Calculations on hexagonal TaHS2 [P63/mmc] (temperature: 300, bands: hse06, carriers: holes, doping: 19) with AMSET (r²SCAN's bands fitted to HSE06's, with spin-orbit coupling) yield an intrinsic hole–polar-phonon scattering rate at room temperature of 8.4 per ps and a thermoelectric power from AMSET for 10¹⁹ holes/cm³ at room temperature of 411 uV/K.
With DFT (r2SCAN), we obtain for cubic BeTe (beryllium telluride) [F-43m] (temperature: 300, carriers: holes, doping: 19) an intrinsic hole–polar-phonon scattering rate at room temperature of 7.6 per ps, a high-frequency dielectric constant used as input to AMSET of 6.9, an εs (AMSET input) of 8.2, an effective polar phonon energy of 62 meV and a longitudinal modulus M passed to AMSET of 116 GPa.
Calculations on tetragonal CuBe2BS4 [I-42m] (temperature: 300, bands: hse06, carriers: holes, doping: 19) with AMSET (r²SCAN's bands fitted to HSE06's, with spin-orbit coupling) yield an intrinsic hole–polar-phonon scattering rate at room temperature of 13.6 per ps and a thermoelectric power from AMSET for 10¹⁹ holes/cm³ at room temperature of 462 uV/K.